DFT results

Formula; Case; Method; Remark; Ti 2p3/2 binding energy shift relative to the substrate peak [eV]
clean anatase-TiO₂(101) slab; "surface Ti atom (bonded to 5 O, and to F of the adsorbate; 0.8 Å below the adsorbate-free surface's top heavy atom; one of 2 alike) beside intact adsorbed hexafluorobutadiene, coverage 0.86 per nm²"; HSE06 ΔSCF on r²SCAN+rVV10 geometries; "its lab check passed, but had no case like this; at best metastable, as a reacted form is lower; less sure, as electrons probably drifted into a level that the hole pulls down; less sure for a transition metal in a compound"; -0.12
clean (100)-oriented TiN surface; "surface Ti atom (bonded to 5 N, and to O of the adsorbate; level with the adsorbate-free surface's top heavy atom; one of 2 alike) beside reacted BuPO3H2 (split into C4H10O3P (on Ti) and H (on Ti)), coverage 0.56 per nm²"; PBEsol ΔSCF on r²SCAN+rVV10 geometries; "its lab check passed, but had no case like this; other products may be lower"; 0.45